Calculated properties

According to transition-state theory on optB88-vdW//r2SCAN+rVV10, the reaction C10H23Si* + H2O → C10H24OSi + H* at a full inhibitor layer of (dimethylamino)dimethyl(octyl)silane (bound by SiMe2(nOct)(NMe2) + H* → SiC10H23* + C2H7N; 2.8 per nm²) on amorphous SiO$_{2}$ with 4.1 OH/nm² (1.45 nm² supercell, gas pressure 10 Pa) (remark: r2SCAN+rVV10 missed its lab check on layers' densities and losses; one patch of a glass that a learned potential made; the reference surface relaxed to a lower form; the slab has a lower form) has a log₁₀ of the net reaction rate per surface site (s⁻¹) at 150 °C, side reactions ignored of -10.2, a log₁₀ of the net reaction rate per surface site (s⁻¹) at 250 °C, side reactions ignored of -7.8, a log₁₀ of the net reaction rate per surface site (s⁻¹) at 350 °C, side reactions ignored of -6.6 and a log₁₀ of the net reaction rate per surface site (s⁻¹) at 450 °C, side reactions ignored of -5.7. At the transition-state theory on HSE06-D3(BJ)//r2SCAN+rVV10 level, the reaction imidazole* → imidazole at a full inhibitor layer of imidazole (bound by imidazole + OH* → C3H3N2* + H2O; 3.3 per nm²) on amorphous HfO$_{2}$ with 6.7 OH/nm² (1.19 nm² surface unit cell) (remark: r2SCAN+rVV10 missed its lab check on layers' densities and losses; no saddle was found; one patch of a glass that a learned potential made; the loss may only thin the layer; with estimated vibrations) shows a log₁₀ of the net reaction rate per surface site (s⁻¹) at 150 °C, side reactions ignored of -3.9, a log₁₀ of the net reaction rate per surface site (s⁻¹) at 250 °C, side reactions ignored of 0.3, a log₁₀ of the net reaction rate per surface site (s⁻¹) at 350 °C, side reactions ignored of 3.1 and a log₁₀ of the net reaction rate per surface site (s⁻¹) at 450 °C, side reactions ignored of 5.1. At the transition-state theory on HSE06-D3(BJ)//r2SCAN+rVV10 level, the reaction MoCl5 → MoCl4* + Cl* (opening one of the surface's Si-Si bonds) on Si(110):H with one Si–H bond per top-layer atom (1.25 nm² supercell, gas pressure 10 Pa) (remark: r2SCAN+rVV10 missed its lab check on sticking probabilities; a higher saddle may lie on the way; a spin crossing wasn't calculated; its electronic state is in doubt; other bonds change too; the product can fall back, so it assumes a further step that takes 1 s; with estimated vibrations) shows a log₁₀ of the net reaction rate per surface site (s⁻¹) at 150 °C, side reactions ignored of -10.8, a log₁₀ of the net reaction rate per surface site (s⁻¹) at 250 °C, side reactions ignored of -11.4, a log₁₀ of the net reaction rate per surface site (s⁻¹) at 350 °C, side reactions ignored of -11.7 and a log₁₀ of the net reaction rate per surface site (s⁻¹) at 450 °C, side reactions ignored of -12.0. At the transition-state theory on optB88-vdW//r2SCAN+rVV10 level, the reaction [C4H9S]* + Ru(EtCp)2 → EtCp* + [C4H9S]Ru(EtCp) (Ru(EtCp)2 = bis(ethylcyclopentadienyl)ruthenium) at a full inhibitor layer of butanethiol (bound by BuSH → C4H9S* + ½ H2; 5.7 per nm²), less one molecule per cell, on Ru(0001), with a quarter layer of O in hcp hollows (2×2) (1.76 nm² cell, gas at 10 Pa) (remark: not checked against measurements; an inhibitor lifts off the surface, over an unknown barrier; from a constrained structure, not a true saddle; the final products' energy is unknown; the reference layer relaxed to a lower form; with estimated vibrations) shows a log₁₀ of the net reaction rate per surface site (s⁻¹) at 150 °C, side reactions ignored of -50.0, a log₁₀ of the net reaction rate per surface site (s⁻¹) at 250 °C, side reactions ignored of -40.5 and a log₁₀ of the net reaction rate per surface site (s⁻¹) at 350 °C, side reactions ignored of -34.0. At the transition-state theory on HSE06-D3(BJ)//r2SCAN+rVV10 level, the reaction N-H* + Ru(EtCp)2 → N-Ru(EtCp)* + EtCpH (Ru(EtCp)2 = bis(ethylcyclopentadienyl)ruthenium) at a full inhibitor layer of octylphosphonic acid (bound by OctPO3H2 + NH2* → PC8H18O3* + NH3; 4.3 per nm²), less one molecule per cell, on amorphous Si3N4 with 4.3 NH2 and 4.3 NH per nm² (1.16 nm² cell, gas at 10 Pa) (remark: not checked against measurements; from a constrained structure, not a true saddle; its edge-sharing tetrahedra may be unusually reactive; one patch of a glass that a learned potential made; the final products' energy is unknown; the reference layer relaxed to a lower form; the slab has a lower form; with estimated vibrations) shows a log₁₀ of the net reaction rate per surface site (s⁻¹) at 150 °C, side reactions ignored of -79.9, a log₁₀ of the net reaction rate per surface site (s⁻¹) at 250 °C, side reactions ignored of -64.9 and a log₁₀ of the net reaction rate per surface site (s⁻¹) at 350 °C, side reactions ignored of -54.7. At the transition-state theory on rev-vdW-DF2//r2SCAN+rVV10 level, the reaction Mo(CO)6 → Mo(CO)5* + CO* at a full inhibitor layer of benzotriazole (bound by benzotriazole → C6H4N3* + ½ H2; 5.0 per nm²), less one molecule per cell, on bare (100) face of TiN (1.78 nm² supercell, gas pressure 10 Pa) (remark: not checked against measurements; a higher saddle may lie on the way; a structure isn't fully relaxed; with estimated vibrations) shows a log₁₀ of the net reaction rate per surface site (s⁻¹) at 150 °C, side reactions ignored of -44.0, a log₁₀ of the net reaction rate per surface site (s⁻¹) at 250 °C, side reactions ignored of -36.0 and a log₁₀ of the net reaction rate per surface site (s⁻¹) at 350 °C, side reactions ignored of -31.2. According to transition-state theory on rev-vdW-DF2//r2SCAN+rVV10, the reaction [C3H7O]* + Ru(EtCp)2 → EtCp* + [C3H7O]Ru(EtCp) (Ru(EtCp)2 = bis(ethylcyclopentadienyl)ruthenium) at a full inhibitor layer of isopropanol (bound by iPrOH → C3H7O* + ½ H2; 3.4 per nm²), less one molecule per cell, on bare Cu(111) (1.48 nm² cell, gas at 10 Pa) (remark: not checked against measurements; a lower path may exist; an inhibitor lifts off the surface, over an unknown barrier; from a constrained structure, not a true saddle; the true top may be higher; with estimated vibrations) has a log₁₀ of the net reaction rate per surface site (s⁻¹) at 150 °C, side reactions ignored of -28.1, a log₁₀ of the net reaction rate per surface site (s⁻¹) at 250 °C, side reactions ignored of -22.9 and a log₁₀ of the net reaction rate per surface site (s⁻¹) at 350 °C, side reactions ignored of -19.3. According to transition-state theory on optB88-vdW//r2SCAN+rVV10, the reaction HfCl4 → HfCl3* + Cl* at a full inhibitor layer of butanethiol (bound by BuSH → C4H9S* + ½ H2; 5.0 per nm²), less one molecule per cell, on 0.50 ML O/Mo(110) in the (2×1) phase (3-fold hollow sites) (1.82 nm² supercell, gas pressure 10 Pa) (remark: not checked against measurements; from a constrained structure, not a true saddle; the inhibitors move aside, over an unknown barrier; the product can fall back, so it assumes a further step that takes 1 s; the reference layer relaxed to a lower form; the top may be a constrained point on the way into the layer; with estimated vibrations) has a log₁₀ of the net reaction rate per surface site (s⁻¹) at 150 °C, side reactions ignored of -4.5, a log₁₀ of the net reaction rate per surface site (s⁻¹) at 250 °C, side reactions ignored of -6.2 and a log₁₀ of the net reaction rate per surface site (s⁻¹) at 350 °C, side reactions ignored of -7.4.